Computed values

With BEEF-vdW against the same mixture, we obtain for NiSe$_{2}$Zr in P3m1, #156 (compare: mixture) a BEEF-vdW decomposition energy ΔE$_{d}$ (compound minus competing-phase mixture) of 88 meV per atom. With r2SCAN, we obtain for Mg$_{2}$Mn$_{3}$S$_{2}$Se$_{3}$ in I4/mmm, #139 (remark: or more) a maximum eigenvalue of the hole effective-mass tensor of 50 m_0.